According to r2SCAN, PrNiIn4 [Cmcm] (remark: 4f moments left out) has a total magnetic moment per atom of 0.00 μB per atom.
At the HSE06 level, InI2 (indium(II) iodide) [Pnna] shows a total magnetic moment per atom of 0.00 μB per atom.
According to HSE06, Ca5Sb2Te2 [Cmce] has a total magnetic moment per atom of 0.00 μB per atom.
According to PBE0, K2Ga4O7 [C2221] has a total magnetic moment per atom of 0.00 μB per atom.
At the r2SCAN level, Mg2In2Se4S [P-3m1] shows a total magnetic moment per atom of 0.00 μB per atom.
According to r²SCAN+U, Ba3Fe2TeO9 [P63mc] has a total magnetic moment per atom of 0.00 μB per atom.
At the r²SCANh level, AgCu2SbS4 [Pmn21] shows a total magnetic moment per atom of 0.00 μB per atom.
At the r2SCAN level, Li3ZnNb4O12 [P1] shows a total magnetic moment per atom of 0.00 μB per atom.
According to r2SCAN, Hf6CN2 [P-31m] has a total magnetic moment per atom of 0.00 μB per atom.
According to r²SCAN+U, BaGa2O(PO4)2 [C2] has a total magnetic moment per atom of 0.00 μB per atom.
At the r2SCAN level, TiCo4Ga3 [I4/mmm] shows a total magnetic moment per atom of 0.00 μB per atom.
According to r²SCAN+U, Ca3Fe2Hf2SiO12 [I41/acd] has a total magnetic moment per atom of 0.00 μB per atom.